Rb2AuAs (space group Cmcm, No. 63) | DFT (r2SCAN) | high-frequency dielectric constant: 6.12
BaTi2O3F4 (space group Fmm2, No. 42) | r²SCANh | high-frequency dielectric constant: 3.34 | minimum optical phonon frequency at q = 0: 85 cm^-1 | highest Γ-point phonon frequency including LO–TO splitting: 920 cm^-1
Ca2GaAlO5 (space group Ima2) | DFT (r2SCAN) | high-frequency dielectric constant: 3.40 | minimum optical phonon frequency at q = 0: 103 cm^-1 | highest Γ-point phonon frequency including LO–TO splitting: 893 cm^-1
MgGa6Al5Nb3O24 (space group Cm, No. 8) | r²SCANh | high-frequency dielectric constant: 3.80 | minimum optical phonon frequency at q = 0: 100 cm^-1 | highest Γ-point phonon frequency including LO–TO splitting: 878 cm^-1 | maximum principal-axis Born charge Z* for Nb: 10.80 e | largest principal refractive index: 2.11
rock-salt MgTe | r²SCANh | high-frequency dielectric constant: 7.24 | minimum optical phonon frequency at q = 0: 142 cm^-1 | highest Γ-point phonon frequency including LO–TO splitting: 256 cm^-1
Zr3TiO8 (space group I-42m) | DFT (r2SCAN) | high-frequency dielectric constant: 5.25 | minimum optical phonon frequency at q = 0: 103 cm^-1 | highest Γ-point phonon frequency including LO–TO splitting: 799 cm^-1 | mean wavenumber of the polar vibrational modes: 129 cm^-1
Sr2CuO3 (space group Immm, No. 71) | HSE06, on the structure from r²SCAN+U | high-frequency dielectric constant: 4.18
NaBiSe2 (space group R-3m) | DFT (r2SCAN) | high-frequency dielectric constant: 9.19 | minimum optical phonon frequency at q = 0: 65 cm^-1 | highest Γ-point phonon frequency including LO–TO splitting: 200 cm^-1 | mean wavenumber of the polar vibrational modes: 69 cm^-1
TiWO5 (space group I4) | r²SCAN+U | high-frequency dielectric constant: 5.19 | minimum optical phonon frequency at q = 0: 46 cm^-1 | highest Γ-point phonon frequency including LO–TO splitting: 1043 cm^-1 | frequency of the softest polar mode: 46 cm^-1 | zero-frequency birefringence: 0.82
YAlN2 (space group P3121, No. 152) | hybrid DFT (HSE06) | high-frequency dielectric constant: 5.34 | minimum optical phonon frequency at q = 0: 97 cm^-1 | highest Γ-point phonon frequency including LO–TO splitting: 898 cm^-1
KNa11Al4F24 (space group P1, No. 1) | DFT (r2SCAN) | high-frequency dielectric constant: 1.85 | minimum optical phonon frequency at q = 0: 54 cm^-1 | highest Γ-point phonon frequency including LO–TO splitting: 682 cm^-1 | mean wavenumber of the polar vibrational modes: 145 cm^-1
CuMoO4 (space group Cm, No. 8) | HSE06, on the structure from r²SCAN | high-frequency dielectric constant: 3.91
BaZrTeO6 (space group P312, No. 149) | PBE0 | high-frequency dielectric constant: 3.19 | minimum optical phonon frequency at q = 0: 91 cm^-1 | highest Γ-point phonon frequency including LO–TO splitting: 728 cm^-1
Na3(CN2)(N3) (space group Pm-3m, No. 221) | DFT (r2SCAN) | high-frequency dielectric constant: 2.51 | minimum optical phonon frequency at q = 0: 53 cm^-1 | highest Γ-point phonon frequency including LO–TO splitting: 2129 cm^-1 | Pekar factor 1/ε∞ − 1/ε_0: 0.234
LaAlN2 (space group P3121, No. 152) | DFT (r2SCAN) | high-frequency dielectric constant: 6.22 | minimum optical phonon frequency at q = 0: 115 cm^-1 | highest Γ-point phonon frequency including LO–TO splitting: 848 cm^-1 | mean wavenumber of the polar vibrational modes: 244 cm^-1
La3Ga5O12 (space group Ia-3d, No. 230) | r²SCANh | high-frequency dielectric constant: 3.82 | minimum optical phonon frequency at q = 0: 84 cm^-1 | highest Γ-point phonon frequency including LO–TO splitting: 713 cm^-1
TlFeF4 (space group P21/m, No. 11) | HSE06, on the structure from r²SCAN+U | high-frequency dielectric constant: 2.86
La2Bi2Ti3O12 (space group Aea2) | r²SCANh | high-frequency dielectric constant: 5.37 | minimum optical phonon frequency at q = 0: -121 cm^-1 | highest Γ-point phonon frequency including LO–TO splitting: 866 cm^-1
Ge5Si3Se8S8 (space group P222) | HSEsol | high-frequency dielectric constant: 3.76 | minimum optical phonon frequency at q = 0: 30 cm^-1 | highest Γ-point phonon frequency including LO–TO splitting: 623 cm^-1
NaScTi7O16 (space group Pmm2, No. 25) | B3LYP | high-frequency dielectric constant: 3.73 | minimum optical phonon frequency at q = 0: 58 cm^-1 | highest Γ-point phonon frequency including LO–TO splitting: 870 cm^-1
La2GeP2O2 (space group P-4m2, No. 115) | r²SCANh | high-frequency dielectric constant: 8.34 | minimum optical phonon frequency at q = 0: 76 cm^-1 | highest Γ-point phonon frequency including LO–TO splitting: 575 cm^-1
Na2Al4O7 (space group P-1, No. 2) | DFT (r2SCAN) | high-frequency dielectric constant: 2.78 | min. optical phonon freq.: 75 cm^-1 | highest Γ-point phonon frequency including LO–TO splitting: 1032 cm^-1 | Pekar factor 1/ε∞ − 1/ε_0: 0.284
Zn2SiO4-III (space group Pnma, No. 62) | DFT (r2SCAN) | high-frequency dielectric constant: 3.00 | minimum optical phonon frequency at q = 0: 68 cm^-1 | highest Γ-point phonon frequency including LO–TO splitting: 1031 cm^-1
MgAuInS3 (space group R3m, No. 160) | HSEsol | high-frequency dielectric constant: 5.37 | minimum optical phonon frequency at q = 0: 37 cm^-1 | highest Γ-point phonon frequency including LO–TO splitting: 425 cm^-1